Within rev-vdW-DF2, an ordered monolayer of the amine C12H27N (R-NH2 → RNH2*, R = dodecyl) on bare rutile SnO2(110) (remark: not checked against measurements; sensitive to the slab's thickness; a small difference, which magnifies errors) is found to have an incremental reaction energy per added molecule (2.33 → 3.11 nm⁻², negative if exothermic) of -2.0 eV.
An ordered monolayer of the phosphonic acid C6H2F5O3P (R-PO(OH)2 → RPO3H* + H*, R = pentafluorophenyl, H* on a surface anion) on unpassivated (10-10) face of wurtzite ZnO was studied in optB88-vdW on rev-vdW-DF2 geometries (remark: not checked against measurements; a small difference, which magnifies errors; at one density or more, protons moved, so the layer isn't quite the equation's product), where its incremental reaction energy per added molecule (2.39 → 2.98 nm⁻², negative if exothermic) equals -3.9 eV and its incremental reaction energy per added molecule (2.98 → 3.98 nm⁻², negative if exothermic) equals -2.8 eV.